Computed values

We ran DFT-r2SCAN on LiBaNbO4 [P4/nmm] and found that its E_form is -2.9 eV per atom. When AgScSe2 [P63mc] is calculated with r2SCAN+rVV10, the E_form is -1.3 eV per atom. We ran DFT-PBE on WTiB2 [Amm2] and found that its E_form is -0.8 eV per atom. When UPtAs [F-43m] is calculated with DFT-r2SCAN, the E_form is -0.9 eV per atom. We ran DFT-PBE on KMnBi [P4/nmm] and found that its E_form is -0.1 eV per atom. When CsBF4 [Pnma] is calculated with DFT-r2SCAN, the E_form is -3.3 eV per atom. As measured, CsBF4 (Pnma) has a formation enthalpy of -1887.8 kJ/mol (298 K). We ran r2SCAN+U on V3Li5O8 [P2/m] and found that its E_form is -2.5 eV per atom. When YRb3F6 [P-31c] is calculated with DFT-r2SCAN, the E_form is -3.5 eV per atom. When InPd2Ce [P63/mmc] is calculated with DFT-PBE, the E_form is -0.7 eV per atom. When ordered Mg0.5Hg0.5 [P63/mmc] is calculated with DFT-r2SCAN, the E_form is -0.2 eV per atom. Experimentally, MgHg (Pm-3m) has a formation enthalpy of -56.3 kJ/mol (298 K, Knudsen effusion mass spectrometry). We ran DFT-r2SCAN on ZnFeV4B4 [P4/m] and found that its E_form is -0.6 eV per atom. We ran HSEsol on BeZnTe2 [I-42d] and found that its E_form is -0.5 eV per atom.